Simulation summary

Al at the Σ5 [001] symmetric tilt grain boundary with (310) boundary plane in fcc Rh, substituting for Rh, 1.09 solute atoms per nm² by LAK + Landauer transport (remark: the same calculation in r2SCAN missed its lab check on pure metals' clean boundaries; may not be converged) -> RA_doped − RA_clean 0.029 fΩ m², Sharvin-corrected specific resistance 0.531 fΩ m², average probability of electron reflection 55.8 %, conductance per area from the Landauer formula 1.052 ×10¹⁵ S/m²
Si at the Σ11 (113) symmetric tilt boundary about [1-10] in fcc Al, substituting for Al, 2.52 solute atoms per nm² by LAK + Landauer transport (remark: the same calculation in r2SCAN missed its lab check on pure metals' clean boundaries; may not be converged) -> RA_doped − RA_clean 0.013 fΩ m², Sharvin-corrected specific resistance 0.374 fΩ m², average probability of electron reflection 34.5 %, conductance per area from the Landauer formula 0.9245 ×10¹⁵ S/m²
Ru at the Σ11 (113) symmetric tilt boundary about [1-10] in fcc Cu, substituting for Cu, 1.18 solute atoms per nm² by r²SCAN + Landauer transport (remark: this method missed its lab check on pure metals' clean boundaries; the solute hardly binds there; the solute's site lies off the boundary plane; may not be converged) -> RA_doped − RA_clean 0.165 fΩ m², Sharvin-corrected specific resistance 0.230 fΩ m², average probability of electron reflection 20.7 %, conductance per area from the Landauer formula 0.8995 ×10¹⁵ S/m²
N at the Σ3 (111)[1-10] symmetric tilt grain boundary in bcc Mo, interstitial, 1.45 solute atoms per nm² by r²SCAN + Landauer transport (remark: this method missed its lab check on pure metals' clean boundaries; may not be converged) -> RA_doped − RA_clean 0.048 fΩ m², Sharvin-corrected specific resistance 0.832 fΩ m², average probability of electron reflection 50.2 %, conductance per area from the Landauer formula 0.6032 ×10¹⁵ S/m²
C at the (20-21)[1-210] symmetric tilt boundary in hexagonal close-packed Ru, interstitial, 1.39 solute atoms per nm² by LAK + Landauer transport (remark: the same calculation in r2SCAN missed its lab check on pure metals' clean boundaries; may not be converged) -> RA_doped − RA_clean -0.034 fΩ m², Sharvin-corrected specific resistance 0.432 fΩ m², average probability of electron reflection 39.4 %, conductance per area from the Landauer formula 0.9119 ×10¹⁵ S/m²
Cl at the symmetric Σ9 (221)[1-10] tilt GB in Ir (fcc), substituting for Ir, 1.13 solute atoms per nm² by PBEsol + Landauer transport (remark: the same calculation in r2SCAN missed its lab check on pure metals' clean boundaries; may not be converged) -> RA_doped − RA_clean 0.049 fΩ m², Sharvin-corrected specific resistance 0.659 fΩ m², average probability of electron reflection 56.6 %, conductance per area from the Landauer formula 0.8583 ×10¹⁵ S/m²
W substituting for Ni at the Σ3 (112)[1-10] symmetric tilt grain boundary in CsCl-type NiAl, 1.24 solute atoms per nm² by LAK + Landauer transport (remark: the same calculation in r2SCAN missed its lab check on pure metals' clean boundaries; may not be converged) -> RA_doped − RA_clean 0.331 fΩ m², Sharvin-corrected specific resistance 0.637 fΩ m², average probability of electron reflection 40.0 %, conductance per area from the Landauer formula 0.6269 ×10¹⁵ S/m²
Al-substituted (Ir site) asymmetric 52.2° Σ75 (3 -4 0)/(2 -11 10) boundary in IrAl (CsCl type), lowest arrangement found, 2.98 antisite atoms per nm² by LAK + Landauer transport (remark: the same calculation in r2SCAN missed its lab check on pure metals' clean boundaries; includes any change in the boundary's own structure; a lower structure may exist; may not be converged) -> RA_doped − RA_clean 0.080 fΩ m²